V6MnCo (Cmmm), at 2.5 GPa | HISS | average DOS within approximately ±0.4 eV of the Fermi level: 0.643 states/eV per atom
W3ZrS7Te (P3m1, no. 156), at p = 4 GPa | rev-vdW-DF2 (remark: doubtful: the average over energy may be far from the value at the Fermi level itself, and can even change the other way) | average DOS within approximately ±0.4 eV of the Fermi level: 0.163 states/eV per atom
Ca3Fe2O6 (R-3c, no. 167) | DFT (r2SCAN) | average DOS within approximately ±0.4 eV of the Fermi level: 0.296 states/eV per atom | near-EF spin polarization: -96.93 % | largest atomic spin magnetic moment: 3.928 μ_B
Ca3Mn2N4 (C2/m), spins ferromagnetic | DFT-PBEsol | average DOS within approximately ±0.4 eV of the Fermi level: 0.517 states/eV per atom | near-EF spin polarization: 0.86 % | largest atomic spin magnetic moment: 0.390 μ_B
Ca3Au2Zn2Sb4 (P-3m1, no. 164) | DFT (LDA) | average DOS within approximately ±0.4 eV of the Fermi level: 0.146 states/eV per atom
Fe3Zn (R-3m, no. 166), FM ordering | MS-PBEl | average DOS within approximately ±0.4 eV of the Fermi level: 0.772 states/eV per atom | near-EF spin polarization: -52.66 % | largest atomic spin magnetic moment: 2.736 μ_B
Sr2PdLiAs2 (Pmmn, no. 59) | DFT (LDA) | average DOS within approximately ±0.4 eV of the Fermi level: 0.363 states/eV per atom
Co3Al2Se6 (R3, no. 146), moments aligned in the same direction | v2-sregTM | average DOS within approximately ±0.4 eV of the Fermi level: 0.455 states/eV per atom | near-EF spin polarization: -0.85 % | largest atomic spin magnetic moment: 1.799 μ_B
NbCu2CoAl2 (Pmma, no. 51), under uniaxial strain of +2% in the [010] direction | DFT-PBEsol | average DOS within approximately ±0.4 eV of the Fermi level: 0.584 states/eV per atom | energy relative to the unstrained structure: 1.195 meV/atom | applied uniaxial stress (σ > 0 for tension): 1.510 GPa
NiCoSi4 (R-3m), on the lattice of IrCoSi4 | DFT (r2SCAN) | average DOS within approximately ±0.4 eV of the Fermi level: 0.229 states/eV per atom
TiWS2Se2 (P-3m1, no. 164) | rVV10 | average DOS within approximately ±0.4 eV of the Fermi level: 0.306 states/eV per atom
CrPd9Ag2 (P4/mmm, no. 123), ISPIN = 1 | DFT (r2SCAN) | average DOS within approximately ±0.4 eV of the Fermi level: 1.231 states/eV per atom | ΔE vs. ferromagnetic start: 1396 meV per Cr atom
CaLaScCu6 (P6/mmm, no. 191) | hybrid DFT (HSE06) | average DOS within approximately ±0.4 eV of the Fermi level: 0.504 states/eV per atom
Cu4In3Bi (Cm, no. 8) | hybrid DFT (HSE06) | average DOS within approximately ±0.4 eV of the Fermi level: 0.288 states/eV per atom
Ni4Cu5Al3 (P3m1, no. 156) | rMS-RPBEl | average DOS within approximately ±0.4 eV of the Fermi level: 0.463 states/eV per atom
Pd4Mg3Al (P4/mmm, no. 123), ordered P4/mmm structure with 33% unlike-atom pairs | DFT-PBEsol | average DOS within approximately ±0.4 eV of the Fermi level: 0.366 states/eV per atom
Y3As2Bi (P-3m1, no. 164), ordered P-3m1 structure with 33% unlike-atom pairs | LAK | average DOS within approximately ±0.4 eV of the Fermi level: 0.166 states/eV per atom
Sc2MnAgC (P4/mmm, no. 123), +2.25% shear, axes [001] and [110] | revTPSS | average DOS within approximately ±0.4 eV of the Fermi level: 0.613 states/eV per atom | largest atomic spin magnetic moment: 2.733 μ_B | energy relative to the unstrained structure: 1.561 meV/atom | shear stress τ: 1.379 GPa
Pd3PtNi6 (Pm, no. 6), ordered Pm structure with 18% unlike-atom pairs | r2SCAN+rVV10 | average DOS within approximately ±0.4 eV of the Fermi level: 0.876 states/eV per atom | near-EF spin polarization: -64.40 % | largest atomic spin magnetic moment: 1.024 μ_B
FeNi7B4 (Cmm2) | hybrid DFT (HSE06) | average DOS within approximately ±0.4 eV of the Fermi level: 0.238 states/eV per atom | near-EF spin polarization: -11.49 % | largest atomic spin magnetic moment: 3.031 μ_B
CoPt12Pd3 (P4/mmm, no. 123) | DFT (r2SCAN) | average DOS within approximately ±0.4 eV of the Fermi level: 1.256 states/eV per atom | near-EF spin polarization: -13.62 % | largest atomic spin magnetic moment: 2.290 μ_B
Zr2PtNiSi4 (Cmc21, no. 36), ordered Cmc21 structure with 50% unlike-atom pairs | DFT (r2SCAN) | average DOS within approximately ±0.4 eV of the Fermi level: 0.457 states/eV per atom | energy relative to the Pm ordering: -10.99 meV/atom
ZrIrCuAl (F-43m) | DFT-PBEsol | average DOS within approximately ±0.4 eV of the Fermi level: 0.609 states/eV per atom
WTiSi2C4 (P3m1, no. 156), ordered P3m1 structure with 10% unlike-atom pairs | DFT (r2SCAN) | average DOS within approximately ±0.4 eV of the Fermi level: 0.283 states/eV per atom | energy difference ΔE with respect to the P3m1 arrangement having 20% dissimilar-atom pairs: 7.335 meV/atom